Simulation summary

Crystal	Symmetry	Case	Theory	Remark	Result
Ta<sub>3</sub>B<sub>4</sub>	Immm	monocrystalline with (111) top facet, current flow in the plane of that facet and normal to [1-10], zero surface specularity	r2SCAN + a Boltzmann size-effect model	not checked against measurements; its bulk resistivity comes from a calculation that missed its lab check	film resistivity ρ at t = 5 nm, T = 295 K 22.6 μΩ cm; film resistivity ρ at t = 10 nm, T = 295 K 17.1 μΩ cm; film resistivity ρ at t = 20 nm, T = 295 K 14.1 μΩ cm
Si<sub>3</sub>N<sub>4</sub>/Al<sub>0.25</sub>Ga<sub>0.75</sub>N (polar faces)	-	N vacancy (charge +3; 3.7 Å into the amorphous Si3N4 from the interface at the N face (000-1) of Al0.25Ga0.75N; nearest its centre are Si at 2.7 Å, N at 2.7 Å and N at 2.8 Å) in a stack	PBEsol on HSE06 geometries	atoms' shifts narrowly missed their lab check; one small model of the interface; includes a wider rearrangement of the stack; atoms move off their sites; a bond of the stack has broken	initial-state shift in the 2p binding energy of one silicon atom caused by the defect centered 3.1 Å away 0.90 eV; defect-induced chemical shift of the silicon 2p binding energy (initial state, one atom, 3rd highest value among 3 environments at 3.3 Å from the defect centre) 1.06 eV; defect-induced initial-state Si 2p binding-energy shift for one atom 3.3 Å from the defect center (2nd highest value among 3 site types at that distance) 1.23 eV; defect-induced initial-state Si 2p binding-energy shift for one atom 3.3 Å from the defect center (highest value among 3 site types at that distance) 1.33 eV; initial-state shift in the 2p binding energy of one silicon atom caused by the defect centered 3.4 Å away 0.91 eV; initial-state shift in the 1s binding energy of one nitrogen atom caused by the defect centered 3.4 Å away 0.38 eV
a-InGaO (In:Ga = 1:5)	-	O atom (neighbours Ga at 1.89 Å (which has 4 O), Ga at 1.92 Å (4 O), Ga at 1.96 Å (4 O); H at 2.20 Å; 1.86 Å from the defect) at an O vacancy holding one H (charge +1; as H on metal; the missing O was bonded to 3 Ga; nearest metals Ga at 1.8 Å, Ga at 1.9 Å, Ga at 2.2 Å, Ga at 3.6 Å and Ga at 3.8 Å)	HSE06 on r2SCAN geometries	such values missed their lab check; a learned potential made the glass	NQCC C_Q for ¹⁷O 6.08 MHz; η<sub>Q</sub> 0.21
tetragonal GeO<sub>2</sub>	-	point defect Ni<sub>Ge</sub>, charge -2, spin 1, about D2h symmetry, nucleus: Ge with 6 O at 1.81 to 1.93 Å, 2.84 Å from the atom with the most spin, mean of 2 alike	r2SCAN on HSE06 geometries	-	⁷³Ge NQCC (eQV_zz/h) -28.6 MHz; atomic spin population (Voronoi partitioning) 0.000 electrons